Simulation summary

DD-PBE0 on HSE06 geometries predicts that a Co-on-Ti substitution (Co_Ti) in anatase titanium dioxide in I41/amd (net charge 0, spin state S = 1/2, defect symmetry ~C2v) (remark: a lower, rearranged state exists) has a net unpaired spin on all cobalt atoms combined of 0.85 electrons, a net unpaired spin on all oxygen atoms combined of 0.15 electrons and a net unpaired spin on all titanium atoms combined of 0.00 electrons.
DD-PBE0 on HSE06 geometries predicts that a Co-on-Ti substitution (Co_Ti) in antiferrodistortive strontium titanate (spin-1/2 center with charge 0 and roughly C1 symmetry) (remark: some of the distortion may be the host's own) has a net unpaired spin on all cobalt atoms combined of 0.92 electrons, a net unpaired spin on all oxygen atoms combined of 0.09 electrons, a net unpaired spin on all strontium atoms combined of 0.01 electrons and a net unpaired spin on all titanium atoms combined of -0.01 electrons.